formula  symmetry  case  functional  remark  largest atomic spin magnetic moment [μB]
BaTi2AlO6  Cm  neutral Ti vacancy (6-fold site), 30-atom cell  r2SCAN+rVV10  doubtful: the cell, or its vacuum, may be too small for this result  0.465
RbNaIrF6  P312, No. 149  -  SCAN+rVV10  -  0.764